Computed values

* Si(110), with one H on each top Si atom, etch step (*Si)(*SiH)SiF2 + HF(g) + HF(g) → (*SiH)SiF3 + *SiH + HF(g) (HF breaking the Si-Si back bond, with a second HF as the proton's relay; once the site has reacted with 1 HF), 1.25 nm² cell: HSE06-D3(BJ)//r2SCAN+rVV10 (remark: r2SCAN+rVV10 missed its lab check on barriers; a higher saddle may lie on the way) intrinsic activation barrier (referenced to the adsorbed reactants) 1.53 eV, energy of the transition state with respect to the infinitely separated reactants 0.87 eV, reverse barrier from an intermediate 2.84 eV
* sp²-bonded amorphous BN with a single Al interstitial, EF at midgap: r²SCAN (remark: not checked against measurements; the glass is a bond-switching model) most stable charge state 1 e